Simulation summary

[transition-state theory on RPBE//r2SCAN+rVV10] bare θ-TaN(0001), ending in Ta, etch step CF4(g) → CF3 (on 3 Ta) + F (on 3 Ta) (CF4 breaking its C-F bond), 0.89 nm² cell (remark: not checked against measurements; a structure isn't fully relaxed; its electronic state is in doubt; the surface is metastable, as it has a lower form): log10(rate/s⁻¹) per free site, from the gas at 1 Torr and 25 °C = -22.1, log10(rate/s⁻¹) per free site, from the gas at 1 Torr and 250 °C = -11.2, log10(rate/s⁻¹) per free site, from the gas at 1 Torr and 600 °C = -5.2
[harmonic transition-state theory on rev-vdW-DF2] NbSi2(10-12) surface reaction HCN* → CH* + N* (Si-terminated slab, 3.9 at./nm² of preadsorbed Si), periodic surface cell of 1.53 square nanometres (remark: this method missed its lab check on clean surfaces' barriers; the search may have missed a lower arrangement of the layer): log10 of the forward rate constant in s⁻¹ at 200 °C = 1.9, log10 of the forward rate constant in s⁻¹ at 300 °C = 4.0, log10 of the forward rate constant in s⁻¹ at 400 °C = 5.4, log10 of the probability of reaction per surface impingement from the gas at 300 °C = -0.4
[DFT-PBEsol] AlN:Zr with compensating cation vacancies, layered hexagonal with the layers fixed flat, cation-site fractions 6.25% Zr and 2.08% vacant, Al44Zr3N48 SQS supercell, one configuration, coherent with wurtzite (0001) at -1% biaxial strain (remark: not checked against measurements): unit-cell parameter a = 3.126 Å, unit-cell parameter c = 4.492 Å
[RPBE//rev-vdW-DF2] reaction MoH2Cp2* → MoH2(cyclo[CCHCHCHCH])(Cp)* + H* on Si-terminated tetragonal MoSi2(112) precovered with 3.0 (Cp) per nm², periodic surface cell of 1.65 square nanometres (remark: the search may have missed a lower arrangement of the layer; it binds differently on the clean surface): transition-state energy relative to that on the clean surface, both referenced to the gas phase = 1.40 eV
[DFT-r2SCAN] molybdenum mononitride [#62], bromine interstitial migration, Br kicks out a host N in its rest configuration, highest-energy saddle point for 3D diffusion, 6×N and 4×Mo around Br, displaced host N and Mo (remark: rough, from a coarse k-mesh): trace of the relaxation volume tensor = 28.8 Å^3
[PBEsol on r2SCAN geometries] Nb atom dissolved interstitially in amorphous TiSi, largest interstitial voids as initial sites, relaxed, arithmetic mean over sites (remark: not checked against measurements; a learned potential made the glass): insertion energy relative to bulk Nb = 0.04 eV
[PBEsol on r2SCAN geometries] niobium carbide [#225], vacancy-mediated gold diffusion, substituting for C, as a complex with a vacant C site (remark: the same calculation in r2SCAN missed its lab check; the ideal crystal is unstable in this method): diffusion activation energy at constant vacancy concentration = 3.29 eV
[DFT-PBEsol] rs-Al0.75Sc0.25N with 4.17 cation% Mg and 4.17 cation% Zr, 0 GPa, Al32Sc12Zr2Mg2N48 quasirandom supercell, single configuration (remark: the same calculation in r2SCAN+rVV10 missed its lab check): energy referenced to the wurtzite polymorph = 47.8 meV per formula unit
[PBEsol on r2SCAN geometries] an extra Be atom in amorphous Ta40W35Si25, relaxed from the largest voids, mean over sites (remark: not checked against measurements; a learned potential made the glass; the glass settled further at some sites): insertion energy relative to bulk Be = -0.14 eV
[HSE06 on r2SCAN geometries] amorphous In-Ga-Zn-O (In:Ga:Zn = 3:1:2), O atom (bonded to 3 In and 1 Zn; 3.87 Å from the defect) at an O vacancy holding one H (charge +1; as H on metal; the missing O was bonded to 1 In and 2 Zn; nearest metals Zn at 1.9 Å, Zn at 2.0 Å, In at 2.1 Å, In at 3.3 Å and Ga at 3.4 Å) (remark: such values missed their lab check; a learned potential made the glass): ¹⁷O quadrupolar coupling constant C_Q = -3.03 MHz
[TASK] N on O's site with added H near the interface of amorphous Al2O3 on amorphous InGaZn4O7, 0.3 Å into the amorphous Al2O3 from interface 1 (remark: one site in one model; a metastable level in HSE06; the same calculation in HSE06 missed its lab check): thermodynamic charge-state transition energy (-1/-2) measured from the valence band top of amorphous InGaZn4O7 = 1.29 eV
[DFT-PBEsol] α-cristobalite SiO2(101) surface with 4.9 single silanol groups per nm², band of the Si-O stretch of OH bonded to Si (mixed with the motion of the slab's own bonds; 2 modes per cell) at the reacting site after the step O-H* + SiH2I2 → O-SiH2I* + HI, slab model with a cell area of 1.6 nm² (remark: not checked against measurements; the product may have lower forms): surface-normal component of the infrared intensity per cell = 63 km/mol
[RPBE] Mn substituting for Ni at the Σ7 (321)[-111] symmetric tilt grain boundary in CsCl-type NiAl, one solute atom per 0.92 nm² (remark: not checked against measurements): solute-induced change in the work of separation per solute atom in the Rice-Wang model, lowest-energy site on either fracture surface (negative = embrittling) = 0.03 eV
[DFT-r2SCAN] HfZrO4 [Cmmm], Pt on Zr's site (remark: the spin is unsure): local magnetic moment on the Pt atom in charge state +1, within its PAW sphere = 0.38 Bohr magnetons, local magnetic moment on the Pt atom in charge state -1, within its PAW sphere = 0.64 Bohr magnetons
[harmonic transition-state theory on rev-vdW-DF2] dissociation of adsorbed CH3CH2C into adsorbed CH3CHC and H on Si/Ti-terminated C54 TiSi2(131) (a < b < c setting) (remark: this method missed its lab check on barriers): log10 of the forward rate constant in s⁻¹ at 200 °C = 8.3, log10 of the forward rate constant in s⁻¹ at 300 °C = 9.2, log10 of the forward rate constant in s⁻¹ at 400 °C = 9.8, log10 of the backward rate constant in site⁻¹ s⁻¹ at 300 °C and unit coverages = 9.4
[DD-RSH-CAM] InAlP2 [#115], Pt_i defect (remark: a lower state may be missing; this method missed its lab check on levels): zero-phonon line (ZPL) for electron capture at q = +1 = 1.84 eV, structural relaxation energy after a defect of charge +1 captures an electron = 0.39 eV, average phonon energy for electron capture in charge state +1 = 25 meV, lower-bound Huang-Rhys factor for capture of an electron by the defect with charge +1 = 15.5, classical barrier for nonradiative electron capture in the +1 charge state = 1.35 eV, free-to-bound emission peak (radiative electron capture, initial q = +1) = 1.45 eV
[ωB97M-V/C-PCM//B3LYP-D4] reaction of the OH⁻ anion with Zr(OH)3–OZr(OH)3 (model compound for ZrO2) that cleaves the Zr–O linkage in water, cluster-continuum, 1 added explicit waters, etchant at 1 M, hydrolysis path (remark: this method missed its lab check; includes the metal's uptake of water; the metal may hold too few waters; with so few waters the separated reactants lie too high, so the etchant seems too reactive; forms with a further bridge, which can be much lower, were left out): relative Gibbs energy of the pre-reactive complex (25 °C, separated reactants as zero) = -149.9 kJ mol⁻¹, free energy change from the separate reactants to the Zr-O bond-breaking transition state at 25 °C = -83.5 kJ mol⁻¹, ΔG of the product complex vs. separated reactants (25 °C) = -77.5 kJ mol⁻¹
[r2SCAN on HSE06 geometries] wurtzite AlN [P63mc], Ni on Al's site, charge -2, spin 1/2, about Cs symmetry, nucleus: N with 3 Al at 1.81 to 1.83 Å and 1 Ni at 2.07 Å, 2.07 Å from the atom with the most spin, mean of 2 alike: spin density integrated over the atom's Voronoi cell = 0.016 electrons
[binary-encounter-Bethe (BEB) theory on G0W0 levels//ωB97X-D3(BJ)] gaseous BCl3(NCMe), name: (acetonitrile)trichloroboron (remark: not checked against measurements): energy of the electron-impact ionisation cross-section maximum = 70 eV
[DD-r2SCAN] tetragonal SrTiO3 [I4/mcm], Rh on Ti's site, net spin 1 μB at charge 0 and 0 μB at charge -1 (remark: depends on the cell's size; may include a distortion of the host itself; such values missed their lab check): free-to-bound emission linewidth at 0 K (electron capture in charge state 0) = 0.54 eV
[DD-PBE0 on HSE06 geometries] diamond (carbon), Ge_C–O_C, charge +1, spin 1/2, about Cs symmetry, nucleus: C with 3 C at 1.48 to 1.50 Å, with the most spin: carbon-13 contact hyperfine coupling = 127 MHz, axial component b of the carbon-13 hyperfine tensor (A∥ = a + 2b) = 76.0 MHz, spin density integrated over the atom's Voronoi cell = 0.647 electrons
[r2SCAN on HSE06 geometries] β-gallium oxide, Ti_Ga–Vac_Ga, charge +1, spin 1/2, on the Ga site with 4 O at a mean 1.84 Å and the Ga site with 4 O at a mean 1.84 Å, about C2 symmetry, nucleus: O with 4 Ga at 1.88 to 2.09 Å, 2.79 Å from the atom with the most spin, mean of 2 alike (remark: the ground state is unsure; may be spin-contaminated; in a test radical the isotropic part was over 25% off the all-electron value): isotropic hyperfine interaction with the oxygen-17 nucleus = -3.61 MHz, anisotropic ¹⁷O hyperfine coupling constant b (A∥ = a + 2b) = -4.83 MHz
[DFT-r2SCAN] amorphous Ga-Zn-O with Ga:Zn = 1:1, H atom (neighbours Zn at 1.57 Å (which has 3 O), Zn at 1.99 Å (4 O); nearest O at 2.58 and 2.60 Å) at interstitial H (charge -1; as H on metal; nearest metals Zn at 1.6 Å, Zn at 2.0 Å, Zn at 3.2 Å, Ga at 3.2 Å and Zn at 3.5 Å) (remark: such values missed their lab check, which had only other elements; a learned potential made the glass; usually not the lowest form at this charge): NQCC C_Q for ²H = 0.057 MHz, quadrupole asymmetry parameter η = 0.34
[ωB97X-D3(BJ)] transition state for conversion of NbCl5 and PH3 into Nb(PH2)Cl4 and HCl by homogeneous vapor-phase protonolysis, S = 0 pathway: length of the Nb-Cl bond being cleaved = 2.72 Å, Mayer bond order of the breaking Nb–Cl bond = 0.52, length of the H-P bond being cleaved = 1.77 Å, Mayer bond order of the breaking H–P bond = 0.37, Nb-P distance (forming bond) = 2.57 Å, Mayer bond order of the forming Nb-P bond = 0.89